Simulation summary

PtSn4 (P4/nbm); r²SCAN; enthalpy of formation: -0.2 eV/atom
LaMoO4 (C2/c); r2SCAN+U; enthalpy of formation: -2.9 eV/atom
CsLiNd2S4 (Cmcm); r2SCAN+rVV10; enthalpy of formation: -2.1 eV/atom
C14H10IN3O2 (P-1); r2SCAN+rVV10; enthalpy of formation: 0.1 eV/atom
Fe2BiO (I41/amd); r²SCAN; enthalpy of formation: -0.3 eV/atom
CsNaHgCl4 (P21/m); r2SCAN+rVV10; enthalpy of formation: -1.6 eV/atom
CsGd2Ag3Se5 (Cmcm); r2SCAN+rVV10; enthalpy of formation: -1.3 eV/atom
Yb2CdPb (Fm-3m); r²SCAN; enthalpy of formation: -0.6 eV/atom
Sc2CoSn2 (Ibam); r²SCAN; enthalpy of formation: -0.5 eV/atom
LaZrF7 (P21); r²SCAN; enthalpy of formation: -4.2 eV/atom
Fr2PbBi2 (C2/m); r2SCAN+rVV10; enthalpy of formation: -0.4 eV/atom
SrCaTiO4 (I4mm); r²SCAN; enthalpy of formation: -3.3 eV/atom